DFT (LDA) run on NiCu (P-6m2) finished: E_form = 0.02 eV per atom
DFT (LDA) run on anatase (TiO2) finished: E_form = -3.46 eV per atom [experiment: formation enthalpy -912.5 kJ/mol, or -3.152 eV/atom (anatase, 298 K)]
MACE-MPA-0 (machine-learned potential) run on WReSSe3 (P3m1) (remark: doubtful: it includes the strain energy of another functional's geometry) finished: E_form = -0.36 eV per atom
PBE+U run on Li5CoO4 (Aea2) finished: E_form = -1.95 eV per atom
DFT (LDA) run on ordered Sb2S1.5Te1.5 (R3m) finished: E_form = -0.28 eV per atom
DFT-PBE run on ordered GaAs0.75Sb0.25 (Amm2) finished: E_form = -0.28 eV per atom
WC run on V2S5 (I4/mmm) finished: E_form = -0.43 eV per atom
DFT-r2SCAN run on VNbCN (P-6m2) finished: E_form = -0.84 eV per atom
revPBE run on NaO3Br (P213) (remark: doubtful: it includes the strain energy of another functional's geometry) finished: E_form = -0.41 eV per atom [experiment: formation enthalpy -343 kJ/mol, or -0.711 eV/atom (cubic, 298 K)]
DFT-PBEsol run on FeMnGe (P63/mmc) finished: E_form = -0.07 eV per atom
PBE+U run on CsMn3As5O19 (Cm) finished: E_form = -1.69 eV per atom
SevenNet-l3i5 (machine-learned potential) run on KLaZr2O6 (Pmma) finished: E_form = -3.16 eV per atom
PET-OMat-S (machine-learned potential) run on W3NbSe5Te3 (P3m1) (remark: doubtful: it includes the strain energy of another functional's geometry) finished: E_form = -0.41 eV per atom
DFT-PBE run on YSc3Al2N6 (P3m1), P3m1 ordering, 8% unlike pairs finished: E_form = -1.54 eV per atom
DFT-PBE run on tetragonal perovskite SrSnO3 finished: E_form = -2.19 eV per atom
DFT-r2SCAN run on LuNiC2 (Amm2) (remark: doubtful: it includes the strain energy of another functional's geometry) finished: E_form = -0.47 eV per atom
DFT (LDA) run on beta-BiI (C2/m), C2/m starting geometry (form 1) (remark: doubtful: it includes the strain energy of another functional's geometry) finished: E_form = -0.52 eV per atom [experiment: formation enthalpy -13.33 kcal/mol (298 K)]
PET-OMAD-S (machine-learned potential) run on Lu2Sc2InGa2N7 (Imm2) finished: E_form = -1.04 eV per atom
MACE-MPA-0 (machine-learned potential) run on Pt2NiPdGe2Si2 (Pm) finished: E_form = -0.51 eV per atom
PET-OMat-S (machine-learned potential) run on Ru3Si2 (P-6m2) finished: E_form = -0.12 eV per atom
PBE+D3(BJ) run on Na2ZnSnO4 (P-1) (remark: doubtful: it includes the strain energy of another functional's geometry) finished: E_form = -1.72 eV per atom
DFT-PBE run on ordered LuIn1.5Ga1.5 (Pmm2) finished: E_form = -0.37 eV per atom
PBE+D4 run on BiSb (F-43m) finished: E_form = 0.37 eV per atom
SevenNet-0 (machine-learned potential) run on Bi4PO4Cl (C2/m) finished: E_form = -0.96 eV per atom
DFT-PBEsol run on CsRbSnBrI5 (Imm2) finished: E_form = -1.16 eV per atom
DFT-PBE run on AgCuAl2 (P-6m2) finished: E_form = -0.08 eV per atom
PBE+D3(BJ) run on BaCaLuAsO6 (P42/mmc) (remark: doubtful: it includes the strain energy of another functional's geometry) finished: E_form = -2.61 eV per atom
DFT-r2SCAN run on ordered Cd0.375Zn0.625O (Pm) (remark: doubtful: it includes the strain energy of another functional's geometry) finished: E_form = -1.45 eV per atom
DFT-PBEsol run on LaYScBiO6 (Pm) finished: E_form = -2.83 eV per atom
DFT-PBEsol run on SnGe5 (P21) finished: E_form = 0.11 eV per atom
MACE-MPA-0 (machine-learned potential) run on Al8P2N3Sb3 (P3m1) finished: E_form = -0.38 eV per atom
PET-OMAD-S (machine-learned potential) run on HfTaN2 (C2/m) finished: E_form = -1.34 eV per atom